DFT results

[rev-vdW-DF2] amorphous InGaZnO4 with a surface OH density of 6.9 nm⁻², band of the bend of OH bonded to two Zn (the lower in wavenumber of 2 such; one mode per cell) at the reacting site before the step O-H* + O-ZnEt* → (O)2Zn* + C2H6 (earlier: ZnEt2 binds at O-H and loses Et as C2H6), simulation cell of 1.2 nm² (remark: such values missed their lab check in r2SCAN+rVV10; one small patch, and a learned potential made the glass; less sure, as it couples to atoms that were held): harm. freq. = 723 1/cm
[RPBE] cubic ruthenium metal (Ru) (Fm-3m), under (001)[110] shear, all other stress components relaxed: Cauchy shear stress τ under 1.4% shear deformation = 3.21 GPa, Cauchy shear stress τ under 3.5% shear deformation = 8.03 GPa
[HSE06-D3(BJ)//r²SCAN+rVV10] sixfold-coordinated site on ScF3(100), reaction Sc* + 3 F* + PMe3(g) → Sc vacancy + ScF3(PMe3)(g) at a top Sc atom (originally bonded to 6 F), cell area 1.62 nm² (remark: not checked against measurements; includes a rearrangement of the surface; the vacancy's form may be peculiar to r2SCAN+rVV10): energy change of the overall reaction per etched atom = 3.68 eV
[LC-ωPBE-D3(BJ)/SMD//B3LYP-D4] tin-oxo resist model compound Sn(CH3)(OH)2-OSn(OH)2CH3 undergoing Sn–O cleavage by HF in aqueous medium, pathway other than the lowest located, new ligand first coordinates at the metal center, 3 additional waters treated explicitly, 1 molar etchant (remark: this method missed its lab check; the metal has fewer neighbors than in many solids, so may react far more easily than its film; the metal may hold too few waters; ωB97M-V's barriers on metals are below measured ones; forms with a further bridge, which can be much lower, were left out): Δ‡G at 25 °C (greatest increase from the reactants or any preceding local minimum) = 32.6 kJ/mol
[r2SCAN meta-GGA] Cl diffusion along the coincidence interface of Mo(110) with Ru(0001), matched at 15:16 surface cells, rotated by 24.7°, Ru strained by 3% and 0.9% (remark: this method missed its lab check; an idealized interface): Em(Cl_Mo–V_Mo) along [-111] = 2.13 eV, Em(Cl_Mo–V_Mo) along [1-12] = 2.13 eV, barrier to chlorine migration by an interstitial or interstitialcy mechanism along [-111] = 1.35 eV, barrier to chlorine migration by an interstitial or interstitialcy mechanism along [1-12] = 1.35 eV
[r2SCAN meta-GGA] cubic CuBe (Pm-3m), under (110)[001] shear, all other stress components relaxed (remark: this method missed its lab check; in r2SCAN an instability sets in before the peak): ideal shear strength (first maximum of the true stress) = 18.5 GPa, ratio of ideal shear strength to shear modulus = 0.133
[r²SCAN on r²SCAN+rVV10 geometries] hydroxylated β-Ga2O3(010) surface with 5.8 terminal and 5.8 bridging OH groups per nm², surface O atom (bonded to 2 Ga, and to Ga of the adsorbate; 1.7 Å below the adsorbate-free surface's top heavy atom) beside the adsorbed product of the step O-GaEt2* + O3 → O-GaEt(CH2CH2-OOOH)* (earlier: GaEt3 binds at O-H and loses Et as C2H6), at a coverage of 0.73/nm² (remark: the product may have lower forms): ground-state q_Bader(O) = -1.28 e, final-state partial charge on O from Bader analysis, including the charge of the core hole = -0.78 e
[HSE06 on r²SCAN+rVV10 geometries] layered hexagonal (held flat) AlN with Y on 33.3% of the cation sites, clamped to the wurtzite phase's (0001) plane at 0% biaxial strain, one quasi-random Al32Y16N48 cell (remark: this method missed its lab check): theoretical bandgap (counting any defect levels) = 2.76 eV